crystal; symmetry; theory; volume [Å³/atom]
In2BAs2Sb; #119; r2SCAN; 25